First-principles data

Formula, Symmetry, Case, Theory, Result
ordered Ge0.5Si2Sn0.5C2, #8, "Ga atom occupying a Ge lattice site, on 1 of 5 sublattice sites", r²SCAN, substitution energy -0.26 eV
AuGaS2, #9, -, GGA-PBEsol, lowest optical phonon at the zone centre (negative if imaginary) 57.31 cm⁻¹
hexagonal GST-147, #164, "Nb atom occupying a Sb lattice site (site 2 of 2), on 1 of 16 sublattice sites", r2SCAN+rVV10, lattice constant a 4.265 Å; lattice constant c 23.99 Å; mean distance from the doped site to its 6 nearest neighbours 2.881 Å; change in volume per atom -0.758 %
Al4GdGe2Pt, #12, -, GGA-PBEsol, volume 19.3 Å³ per atom